When sodium selenide (Na$_{2}$Se) (P4/nmm) is calculated with r²SCAN+rVV10, the ρ$_{calc}$ is 2.88 g cm⁻³, the energy relative to competing phases is 63 meV atom⁻¹ and the atomisation energy per atom is 2.85 eV atom⁻¹. In experiments on Na2Se (Fm-3m), the density is 2.62 g/cm³ (298 K) and the cohesive energy is 2.72 eV per atom (heats of formation). We ran hybrid DFT (HSE06) on ScTi$_{8}$Cl$_{18}$ (P1) and found that its E$_{g}$^HSE06 is 1.79 eV. We ran r²SCAN+U on manganese(IV) oxyhydroxide (MnO(OH)$_{2}$) (Cm) and found that its magnetic moment per atom is 0.00 μ_B/atom. When GdPtIn (P-62m) is calculated with DFT (r2SCAN), the maximum local moment m$_{max}$ is 7.13 μ_B, the μ$_{0M}$ is 1.31 T, the magnitude of the spin polarisation P at the Fermi energy is 8 % and the magnetic energy difference ΔE = E$_{other}$ − E$_{FM}$ (lowest-energy other order) is 11 meV per magnetic atom.